Simulation summary

compound & system & theory & remark & result \\
\hline
HF attack on a Ge(OH)$_3$-OSiH$_3$ cluster representing oxidized SiGe with Ge–O bond rupture in aqueous medium & cluster-continuum, 1 added explicit waters, etchant at 1 M, addition–elimination via an adduct & PBE0-D3(BJ)/SMD//B3LYP-D4 & this method missed its lab check & relative Gibbs energy of the pre-reactive complex (25 °C, separated reactants as zero) 19.2 kJ mol⁻¹; G$_{rel}$ of the 1st TS (Ge–F formation with 2-fold H transfer, 25 °C, separated reactants as reference) 48.4 kJ mol⁻¹; Gibbs free energy of TS2 (2 H transfers) relative to the separated reactants at 25 °C 42.5 kJ mol⁻¹; Gibbs free energy of the second intermediate (adduct) relative to the separated reactants at 25 °C 25.5 kJ mol⁻¹; Gibbs energy ΔG of the Ge–O bond-breaking transition state TS3 at 25 °C referenced to infinitely separated reactants 29.9 kJ mol⁻¹; Gibbs free energy of the product complex relative to the separated reactants at 25 °C 16.9 kJ mol⁻¹ \\
HO$_2$⁻-induced Si–O scission in Si(OSiH$_3$)$_3$-OSiH$_3$ (a cluster mimicking SiO$_2$) in aqueous medium via a pathway that preserves the reagent's O–O bond & 3 added explicit waters, c(etchant) = 1 mol/L, along the associative path & ωB97M-V/C-PCM//B3LYP-D4 & this method missed its lab check & relative Gibbs energy of the pre-reactive complex (25 °C, separated reactants as zero) 33.0 kJ mol⁻¹; free energy of the Si–O bond-forming transition state TS1 relative to the isolated reactants at 25 °C 36.3 kJ mol⁻¹; relative Gibbs energy of the intermediate adduct (25 °C, separated reactants taken as zero) -0.4 kJ mol⁻¹; ΔG$_{TS2}$ (Si-O breaking + H transfer, T = 25 °C, relative to the free reactants) 51.9 kJ mol⁻¹; Gibbs free energy of the product complex relative to the separated reactants at 25 °C 19.2 kJ mol⁻¹ \\